## permingeatite (Cu$_3$SbSe$_4$), (100)-oriented surface, 14.1 Å thick
WC results
remark: doubtful: it includes the strain energy of another functional's geometry
specific surface energy: 0.8 J m⁻²

## IrPdSi2 (space group Pmn21), (100) surface, 7.0 Å film
r²SCAN results
remark: doubtful: it includes the strain energy of another functional's geometry
specific surface energy: 2.0 J m⁻²

## K3SbS4 (space group I-43m), (001) surface, 19.2 Å film
PW91 results
remark: doubtful: it includes the strain energy of another functional's geometry
specific surface energy: 0.3 J m⁻²

## Hf3ZrN4 (space group R-3m), (11-20) surface, 8.0 Å film
DFT-LDA results
remark: doubtful: it includes the strain energy of another functional's geometry
specific surface energy: 3.4 J m⁻²

## monoclinic TiGeSi (space group C2/c), (001)-oriented surface, 6.5 Å thick
r²SCAN results
specific surface energy: 1.8 J m⁻²

## orthorhombic ordered Sn$_{0.5}$Si$_{0.5}$O$_2$ (space group C222$_1$), (110)-oriented surface, 10.2 Å thick
GGA-PBEsol results
specific surface energy: 0.5 J m⁻²

## hexagonal hafnium nitride (space group P6$_3$/mmc), (10$\bar{1}$0)-oriented surface, 5.4 Å thick
CHGNet 0.3.0 (machine-learned potential) results
specific surface energy: 1.0 J m⁻²

## orthorhombic ordered In$_{0.8}$Ga$_{0.2}$Sb (space group Imm2), (100)-oriented surface, 9.1 Å thick
r²SCAN results
remark: doubtful: it includes the strain energy of another functional's geometry
specific surface energy: 0.4 J m⁻²

## wolframite-type scandium tantalate, (010)-oriented surface, 11.4 Å thick
MACE-MPA-0+D3(BJ) (machine-learned potential) results
specific surface energy: 1.1 J m⁻²

## orthorhombic chromium monoboride, (001)-oriented surface, 8.7 Å thick
DFT-LDA results
remark: doubtful: it includes the strain energy of another functional's geometry
specific surface energy: 4.6 J m⁻²

## epsilon-FeSi (space group P213), (001) surface, 4.4 Å film
GGA-PBE results
remark: doubtful: it includes the strain energy of another functional's geometry
specific surface energy: 2.4 J m⁻²

## LaYSb2 (space group R-3m), (11-20) surface, 9.0 Å film
GGA-PBE results
specific surface energy: 0.9 J m⁻²

## monoclinic tungsten diphosphide, (110)-oriented surface, 8.7 Å thick
PET-MAD-S 1.6 (machine-learned potential) results
specific surface energy: 1.4 J m⁻²

## tungsten, (111)-oriented surface, 6.4 Å thick
GGA-PBEsol results
specific surface energy: 4.1 J m⁻²
experimental value: W (Im-3m): mean surface energy 2.9 J/m²

## trigonal SnGe$_2$SeTe$_2$ (space group P3m1), (11$\bar{2}$0)-oriented surface, 8.4 Å thick
PW91 results
remark: doubtful: it includes the strain energy of another functional's geometry
specific surface energy: 0.2 J m⁻²

## trigonal CSi$_3$ (space group P3m1), (11$\bar{2}$0)-oriented surface, 5.1 Å thick
GGA-PBEsol results
specific surface energy: 1.0 J m⁻²